Calculated properties

PET-OMat, harmonic, on a structure that the potential relaxed and DFT didn't gives orthorhombic lanthanum manganese hafnium oxide LaMnHfO₅ in Pbam a lowest Γ-point optical phonon frequency from a machine-learned potential (negative if imaginary) of 55 cm-1, a ML-potential frequency of the top Gamma-point phonon excluding the LO shift of 683 cm-1, a lowest phonon frequency at cell-doubling wavevectors from a machine-learning potential (negative if imaginary) of 51 cm-1, a most negative phonon frequency (MLIP, 0 if no imaginary modes) of 0 cm-1, a highest phonon frequency from a machine-learned interatomic potential of 684 cm-1 and an average vibrational frequency calculated with a machine-learned force field of 319 cm-1.
PET-MAD, harmonic, on a structure that the potential relaxed and DFT didn't gives Co2CuGe3 in Pnma a lowest Γ-point optical phonon frequency from a machine-learned potential (negative if imaginary) of 77 cm-1, a ML-potential frequency of the top Gamma-point phonon excluding the LO shift of 318 cm-1, a lowest phonon frequency at cell-doubling wavevectors from a machine-learning potential (negative if imaginary) of 46 cm-1, a most negative phonon frequency (MLIP, 0 if no imaginary modes) of 0 cm-1, a highest phonon frequency from a machine-learned interatomic potential of 318 cm-1 and an average vibrational frequency calculated with a machine-learned force field of 187 cm-1.
PET-MAD, harmonic, on a structure that the potential relaxed and DFT didn't predicts that trigonal aluminum nitride Al₂N in P3m1 has a lowest Γ-point optical phonon frequency from a machine-learned potential (negative if imaginary) of 58 cm-1, a ML-potential frequency of the top Gamma-point phonon excluding the LO shift of 821 cm-1, a lowest phonon frequency at cell-doubling wavevectors from a machine-learning potential (negative if imaginary) of -21 cm-1, a most negative phonon frequency (MLIP, 0 if no imaginary modes) of -21 cm-1 and a highest phonon frequency from a machine-learned interatomic potential of 844 cm-1.
PET-MAD, harmonic, on a structure that the potential relaxed and DFT didn't predicts that BaCu3SbO5 in P2221 has a lowest Γ-point optical phonon frequency from a machine-learned potential (negative if imaginary) of 26 cm-1, a ML-potential frequency of the top Gamma-point phonon excluding the LO shift of 738 cm-1, a lowest phonon frequency at cell-doubling wavevectors from a machine-learning potential (negative if imaginary) of 3 cm-1, a most negative phonon frequency (MLIP, 0 if no imaginary modes) of 0 cm-1, a highest phonon frequency from a machine-learned interatomic potential of 748 cm-1 and an average vibrational frequency calculated with a machine-learned force field of 298 cm-1.
PET-MAD, harmonic, on a structure that the potential relaxed and DFT didn't predicts that trigonal yttrium bismuth tin oxide YBiSnO₆ in P321 has a lowest Γ-point optical phonon frequency from a machine-learned potential (negative if imaginary) of 89 cm-1, a ML-potential frequency of the top Gamma-point phonon excluding the LO shift of 676 cm-1, a lowest phonon frequency at cell-doubling wavevectors from a machine-learning potential (negative if imaginary) of 56 cm-1, a most negative phonon frequency (MLIP, 0 if no imaginary modes) of 0 cm-1, a highest phonon frequency from a machine-learned interatomic potential of 695 cm-1 and an average vibrational frequency calculated with a machine-learned force field of 344 cm-1.
PET-MAD, harmonic, on a structure that the potential relaxed and DFT didn't predicts that monoclinic tin tantalum oxide SnTaO₄ in C2/c has a lowest Γ-point optical phonon frequency from a machine-learned potential (negative if imaginary) of 64 cm-1, a ML-potential frequency of the top Gamma-point phonon excluding the LO shift of 790 cm-1, a lowest phonon frequency at cell-doubling wavevectors from a machine-learning potential (negative if imaginary) of 35 cm-1, a most negative phonon frequency (MLIP, 0 if no imaginary modes) of 0 cm-1, a highest phonon frequency from a machine-learned interatomic potential of 805 cm-1 and an average vibrational frequency calculated with a machine-learned force field of 342 cm-1.
PET-MAD, harmonic, on a structure that the potential relaxed and DFT didn't gives orthorhombic aluminum hafnium vanadium oxide AlHfVO₆ in Pna2₁ a lowest Γ-point optical phonon frequency from a machine-learned potential (negative if imaginary) of 91 cm-1, a ML-potential frequency of the top Gamma-point phonon excluding the LO shift of 916 cm-1, a lowest phonon frequency at cell-doubling wavevectors from a machine-learning potential (negative if imaginary) of 58 cm-1, a most negative phonon frequency (MLIP, 0 if no imaginary modes) of 0 cm-1, a highest phonon frequency from a machine-learned interatomic potential of 918 cm-1 and an average vibrational frequency calculated with a machine-learned force field of 424 cm-1.
PET-OMat, harmonic, on a structure that the potential relaxed and DFT didn't predicts that monoclinic Sr₃Nb₂CS₄ in C2/c has a lowest Γ-point optical phonon frequency from a machine-learned potential (negative if imaginary) of 5 cm-1, a ML-potential frequency of the top Gamma-point phonon excluding the LO shift of 603 cm-1, a lowest phonon frequency at cell-doubling wavevectors from a machine-learning potential (negative if imaginary) of 3 cm-1, a most negative phonon frequency (MLIP, 0 if no imaginary modes) of 0 cm-1, a highest phonon frequency from a machine-learned interatomic potential of 680 cm-1 and an average vibrational frequency calculated with a machine-learned force field of 209 cm-1.
PET-MAD, harmonic, on a structure that the potential relaxed and DFT didn't predicts that trigonal Zr₂OSe₃ in P-3m1 has a lowest Γ-point optical phonon frequency from a machine-learned potential (negative if imaginary) of 2 cm-1, a ML-potential frequency of the top Gamma-point phonon excluding the LO shift of 666 cm-1, a lowest phonon frequency at cell-doubling wavevectors from a machine-learning potential (negative if imaginary) of -208 cm-1, a most negative phonon frequency (MLIP, 0 if no imaginary modes) of -208 cm-1 and a highest phonon frequency from a machine-learned interatomic potential of 666 cm-1.
PET-OMat, harmonic, on a structure that the potential relaxed and DFT didn't gives NiTi2V2N3 in Cmcm a lowest Γ-point optical phonon frequency from a machine-learned potential (negative if imaginary) of 89 cm-1, a ML-potential frequency of the top Gamma-point phonon excluding the LO shift of 609 cm-1, a lowest phonon frequency at cell-doubling wavevectors from a machine-learning potential (negative if imaginary) of 21 cm-1, a most negative phonon frequency (MLIP, 0 if no imaginary modes) of 0 cm-1, a highest phonon frequency from a machine-learned interatomic potential of 647 cm-1 and an average vibrational frequency calculated with a machine-learned force field of 350 cm-1.
PET-MAD, harmonic, on a structure that the potential relaxed and DFT didn't gives monoclinic lanthanum scandium carbide LaScC₂ in C2/m a lowest Γ-point optical phonon frequency from a machine-learned potential (negative if imaginary) of 88 cm-1, a ML-potential frequency of the top Gamma-point phonon excluding the LO shift of 1540 cm-1, a lowest phonon frequency at cell-doubling wavevectors from a machine-learning potential (negative if imaginary) of 45 cm-1, a most negative phonon frequency (MLIP, 0 if no imaginary modes) of 0 cm-1, a highest phonon frequency from a machine-learned interatomic potential of 1540 cm-1 and an average vibrational frequency calculated with a machine-learned force field of 300 cm-1.
PET-MAD, harmonic, on a structure that the potential relaxed and DFT didn't predicts that monoclinic molybdenum telluride Mo₄Te₃ in P2₁/m has a lowest Γ-point optical phonon frequency from a machine-learned potential (negative if imaginary) of 2 cm-1, a ML-potential frequency of the top Gamma-point phonon excluding the LO shift of 259 cm-1, a lowest phonon frequency at cell-doubling wavevectors from a machine-learning potential (negative if imaginary) of 1 cm-1, a most negative phonon frequency (MLIP, 0 if no imaginary modes) of 0 cm-1, a highest phonon frequency from a machine-learned interatomic potential of 262 cm-1 and an average vibrational frequency calculated with a machine-learned force field of 128 cm-1.
PET-MAD, harmonic, on a structure that the potential relaxed and DFT didn't gives tetragonal Nb-In-Bi compound Nb₃InBi in P4/nmm a lowest Γ-point optical phonon frequency from a machine-learned potential (negative if imaginary) of 29 cm-1, a ML-potential frequency of the top Gamma-point phonon excluding the LO shift of 224 cm-1, a lowest phonon frequency at cell-doubling wavevectors from a machine-learning potential (negative if imaginary) of 9 cm-1, a most negative phonon frequency (MLIP, 0 if no imaginary modes) of 0 cm-1, a highest phonon frequency from a machine-learned interatomic potential of 224 cm-1 and an average vibrational frequency calculated with a machine-learned force field of 131 cm-1.
PET-MAD, harmonic, on a structure that the potential relaxed and DFT didn't predicts that monoclinic strontium gold sulfide SrAu₄S₃ in P2₁/m has a lowest Γ-point optical phonon frequency from a machine-learned potential (negative if imaginary) of 5 cm-1, a ML-potential frequency of the top Gamma-point phonon excluding the LO shift of 414 cm-1, a lowest phonon frequency at cell-doubling wavevectors from a machine-learning potential (negative if imaginary) of 3 cm-1, a most negative phonon frequency (MLIP, 0 if no imaginary modes) of 0 cm-1, a highest phonon frequency from a machine-learned interatomic potential of 414 cm-1 and an average vibrational frequency calculated with a machine-learned force field of 151 cm-1.
PET-MAD, harmonic, on a structure that the potential relaxed and DFT didn't predicts that orthorhombic bismuth zirconium oxide Bi₂ZrO₅ in Pnma has a lowest Γ-point optical phonon frequency from a machine-learned potential (negative if imaginary) of 31 cm-1, a ML-potential frequency of the top Gamma-point phonon excluding the LO shift of 798 cm-1, a lowest phonon frequency at cell-doubling wavevectors from a machine-learning potential (negative if imaginary) of 18 cm-1 and a highest phonon frequency from a machine-learned interatomic potential of 798 cm-1.
PET-OMat, harmonic, on a structure that the potential relaxed and DFT didn't gives orthorhombic samarium europium nickel carbide Sm₄EuNi₃C in Cmcm a lowest Γ-point optical phonon frequency from a machine-learned potential (negative if imaginary) of -201 cm-1, a ML-potential frequency of the top Gamma-point phonon excluding the LO shift of 448 cm-1, a lowest phonon frequency at cell-doubling wavevectors from a machine-learning potential (negative if imaginary) of -201 cm-1, a most negative phonon frequency (MLIP, 0 if no imaginary modes) of -201 cm-1 and a highest phonon frequency from a machine-learned interatomic potential of 448 cm-1.